Computed values

Crystal & Space group & System & Functional & Result \\
\hline
Fr2AsOCl4F & I4mm & -2.4% uniaxial strain along [001] & HSE06 & average volume per atom 30.8 A^3/atom \\
Na2HgBr3Cl & Cm & - & r2SCAN+SOC & ΔEf -1.36 eV atom⁻¹ \\
Cd2Mg5O7 & R3m & - & MACE-MPA-0+D3(BJ) (machine-learned potential) & elastic stiffness constant C44 26.10 GPa; polycrystalline Poisson's ratio ν (Hill average) 0.353; polycrystalline P-wave velocity 6.047 km s⁻¹; transverse sound velocity vt of the polycrystalline aggregate 2.882 km s⁻¹; Debye temperature from elastic wave velocities 409.3 K \\
WMo2CoRu & Fmm2 & - & r2SCAN & computed E_gap 0.00 eV \\